Calculated properties

CoNi2Cu2 [R3m, No. 160], (0001) in-plane biaxial strain of -0.75% by EAM (force field) => energy difference ΔE with respect to the unstrained lattice 1.402 meV per atom, average in-plane stress (tensile positive) -2.717 GPa
GeSi2 [C2/c, No. 15], (001) in-plane biaxial strain of -3.6% by DFT (PBE) (remark: doubtful) => energy difference ΔE with respect to the unstrained lattice 37.26 meV per atom
Cr3Ru3P2 [Pm], +2% biaxial strain in the (010) plane by DFT (PBEsol) (remark: doubtful) => energy difference ΔE with respect to the unstrained lattice 13.09 meV per atom
HfTiGe2Si2 [F222], +1.2% biaxial strain in the (001) plane by PET-OMAD-S (machine-learned potential) => energy difference ΔE with respect to the unstrained lattice 3.388 meV per atom, average in-plane stress (tensile positive) 2.842 GPa
Cd2PCl [R3m, No. 160], (0001) in-plane biaxial strain of +0.8% by DFT (PBEsol) => energy difference ΔE with respect to the unstrained lattice 0.902 meV per atom, average in-plane stress (tensile positive) 0.831 GPa
In4Se3S [P3m1, No. 156], applied [11-20]–[0001] shear of +6.75% by SevenNet-l3i5+D3(BJ) (machine-learned potential) => energy difference ΔE with respect to the unstrained lattice 2.325 meV per atom, tangential stress 0.144 GPa
zincblende gallium phosphide [F-43m, No. 216], uniaxially strained by -1% along [110] by GFN1-xTB (tight binding) => energy difference ΔE with respect to the unstrained lattice 0.720 meV per atom, uniaxial stress σ (positive in tension) -1.048 GPa
W2MoSi6 [C222, No. 21], +2% (001) biaxial strain, out-of-plane dimension fixed by RPBE => energy difference ΔE with respect to the unstrained lattice 15.51 meV per atom, average in-plane stress (tensile positive) 8.649 GPa
YSc6AlN8 [C2/m, No. 12], uniaxially strained by +0.8% along [001] by PET-OMAD-S (machine-learned potential) => energy difference ΔE with respect to the unstrained lattice 0.746 meV per atom, uniaxial stress σ (positive in tension) 2.626 GPa
gallium(II) sulfide, isolated sheet, in-plane εxx = εyy = +4.5% by PET-MAD-S 1.6 (machine-learned potential) => energy difference ΔE with respect to the unstrained lattice 36.89 meV per atom, mean in-plane 2D stress (positive = tensile) 4.194 N/m
tetragonal BaTiO3 [P4mm], +3% biaxial strain in the (110) plane, other dimensions held by MACE-MPA-0+D3(BJ) (machine-learned potential) => energy difference ΔE with respect to the unstrained lattice 20.59 meV per atom, average in-plane stress (tensile positive) 7.658 GPa
RhCo [P3m1, No. 156], (0001) in-plane biaxial strain of -2.4% by MACE-MPA-0 (machine-learned potential) => energy difference ΔE with respect to the unstrained lattice 24.92 meV per atom, average in-plane stress (tensile positive) -13.63 GPa
β-silicon nitride [P6_3/m, No. 176], uniaxially strained by -1% along [1-100] by PET-OMat-S (machine-learned potential) => energy difference ΔE with respect to the unstrained lattice 1.077 meV per atom, uniaxial stress σ (positive in tension) -3.182 GPa
Ga4P2AsSb [Cm], +2.25% shear strain between [100] and [010] by PBEsol+D3(BJ) => energy difference ΔE with respect to the unstrained lattice 1.212 meV per atom, tangential stress 0.770 GPa
Sc4AlInN6 [C2/m], +1% uniaxial strain along [010] by DFT (PBEsol) => energy difference ΔE with respect to the unstrained lattice 1.144 meV per atom, uniaxial stress σ (positive in tension) 3.501 GPa
NaSc2AuO4 [C2/m, No. 12], uniaxially strained by -2.4% along [100] by DFT (PBE) => energy difference ΔE with respect to the unstrained lattice 4.332 meV per atom, uniaxial stress σ (positive in tension) -3.492 GPa